First-principles data

When Ta at the Σ5 (310)[001] symmetric tilt grain boundary of Ir (fcc) (solute in place of Ir, solute density per area 4.28 nm⁻²) is calculated with PBEsol + spin-orbit coupling + Landauer transport (remark: the same calculation in r2SCAN missed its lab check on pure metals' clean boundaries; may not be converged), the solute contribution to the specific grain boundary resistance is 0.21 fΩ m², the areal resistance is 1.04 fΩ m², the ⟨R⟩, average electron reflection probability is 66.9 % and the Landauer–Büttiker conductance per unit area is 0.6456 ×10¹⁵ S/m².
We ran DFT-LDA on Pca2₁ HfO2 with 6.25% Y on cation sites, compensated by vacancies on 1.56% of O sites ((001) epitaxial film, -3% biaxial strain, alloy modeled by one Hf30Y2O63 SQS, polarization reversal of 32 formula units along the lowest path found without constraints) (remark: not checked against measurements; the path passes a structure below both polar states) and found that its polarization switching barrier is 28.0 meV per formula unit.
When interstitial argon (Ar_i) diffusion in TiSi2 (space group #70) (ground state Ar on a Si site with the Si atom pushed out, axes a < b < c) is calculated with RPBE on rescaled r2SCAN geometries (remark: not checked against measurements; the small cell strains the interstitial, raising its energy; the small cell strains the saddle, raising its energy; an unconverged hop may be higher; a lower path may have been missed; by separate channels that join only at a higher energy), the energy barrier to diffusion parallel to the (010) plane uncorrected for zero-point vibrations is 0.88 eV and the activation energy for migration in the (010) plane including r2SCAN zero-point energy is 0.87 eV.
When a substitutional rhodium impurity at the cerium site in ceria (CeO2) is calculated with r2SCAN with HSE06 band edges (remark: a further charge may be stable), the lowest stable charge state is -3 e.
We ran DD-PBE0 on HSE06 geometries on a substitutional manganese impurity at the silicon site in sinoite (Si2N2O) (charge -2, spin 5/2, about C1 symmetry, nucleus: Si with 1 O at 1.64 Å and 3 N at 1.65 to 1.75 Å, 3.07 Å from the atom with the most spin) (remark: the isotropic part lacks core polarization) and found that its A_iso(²⁹Si) is -2.99 MHz and its anisotropic ²⁹Si hyperfine constant b (A∥ = a + 2b) is -0.51 MHz.
We ran r2SCAN + T-matrix and Boltzmann transport on a substitutional molybdenum impurity at the boron site in cubic BP (neutral charge state with 1 unpaired electron) (remark: this method missed its lab check; leaves out scattering by the defect's spin or reorientation; rough, as it's largely extrapolated to long waves; rough, as its electronic state depends on the k-points) and found that its κph (T = 300 K, n_def = 1 × 10²¹ cm⁻³) is 38.7 W/m-K.
We ran PBEsol on rescaled r2SCAN geometries on the F_Ni–O_Ni defect pair, with both F and O off-center, in AlNi (space group #221) (CsCl structure type, 108-site cell, pair separation 2.57 Å (site separation 2.86 Å), no common host neighbour, F with 4 Al neighbours, O with 4 Al and 1 Ni neighbours) (remark: not checked against measurements; may include binding to the vacancies beside the guests; the interaction reaches far, so further shells and periodic images may matter) and found that its E_bind (> 0 attractive, < 0 repulsive) is 1.050 eV.
We ran HSE on a Si atom (bonded to 4 Si at 2.36 to 2.37 Å; 2.9 Å from the defect's centre; 2.0 Å into the Si from the interface) at interstitial H (charge -1; 1.9 Å into the Si from the interface) in a stack of Si/Si0.75Ge0.25(001) pseudomorphic heterostructure (remark: one small model of the interface) and found that its Si IAO charge (ground state) is 0.01 e.